{"formula": "orthorhombic InGaB₂N₄", "sg": "No. 38", "xc": "DFT (PBEsol)", "remark": "without LO-TO splitting", "maximum zone-center phonon frequency (no LO-TO splitting) [cm^-1]": 928}
{"formula": "BaPdCuGa", "sg": "R3m", "xc": "r2SCAN meta-GGA", "remark": "without LO-TO splitting", "maximum zone-center phonon frequency (no LO-TO splitting) [cm^-1]": 202}
{"formula": "Al4N3P", "sg": "P-43m", "xc": "PET-OMat-S (machine-learned potential)", "remark": "without LO-TO splitting", "maximum zone-center phonon frequency (no LO-TO splitting) [cm^-1]": 560}
{"formula": "hexagonal LaIrZn", "sg": "No. 187", "case": "+1.6% uniaxial strain along [1-100]", "xc": "DFT (PBEsol)", "remark": "without LO-TO splitting", "maximum zone-center phonon frequency (no LO-TO splitting) [cm^-1]": 226}